[PW91+SOC] rhombohedral GePbCSn in R3m, (112̄0) slab, 4.1 Å film (remark: doubtful: it includes the strain energy of another functional's geometry): surface energy = 0.5 J/m2
[GGA-PBE] cubic sodium sulphide in Fm3̄m, (110) slab, 6.8 Å film (remark: doubtful: it includes the strain energy of another functional's geometry): surface energy = 0.4 J/m2
[GGA-PBE] BaPI in Cc, (010) surface, 5.1 Å film (remark: doubtful: the cells may differ in a second way, such as a distortion that only some of them made, so their differences needn't come from the stated change): surface energy = 0.0 J/m2
[PET-OMat-S (machine-learned potential)] fluorite-type CoSi2 in Fm-3m, (111) surface, 6.1 Å film: surface energy = 1.3 J/m2
[r²SCAN] YNbO4 in P2/c, (001) surface, 10.5 Å film: surface energy = 1.1 J/m2
[SevenNet-l3i5 (machine-learned potential)] hexagonal Nb₃CN₂ in P6̄m2, (112̄0) slab, 6.0 Å film: surface energy = 2.7 J/m2
[GGA-PBE] tetragonal Ti₄O₅ in I4/m, (100) slab, 6.6 Å film: surface energy = 1.2 J/m2
[GGA-PBEsol] TiCoSi in Pnma, (100) surface, 9.1 Å film: surface energy = 2.9 J/m2